Simulation summary

r2SCAN+rVV10 run on polar o-phase (Pca21) ZrO2 (011) film with 8 layers of metal ions and vacuum on both sides, polarization along c, H2O adsorbed on both sides, 5 per side per 38 Å² surface cell (remark: not checked against measurements; the bare film is only metastable; some molecules are loosely bound and turn easily; sensitive to the arrangement of H) finished: Δ(E_vac − E_VBM) relative to the bare film (bulk VBM, mean of the two faces) = 0.08 eV
HSE06 on r2SCAN+rVV10 geometries run on a free-standing (101) film of 3 cation layers cut from tetragonal (P42/nmc) Hf0.5Zr0.5O2, indexed on a 3.6 × 3.6 × 5.2 Å cell, Hf and Zr in alternate planes, with 4 H2O taken up on each face per 45 Å² cell (remark: not checked against measurements; the bare film is only metastable; it may have no barrier to the lower form; sensitive to the arrangement of H; only metastable) finished: Δ(E_vac − E_VBM) relative to the bare film (bulk VBM, mean of the two faces) = -1.78 eV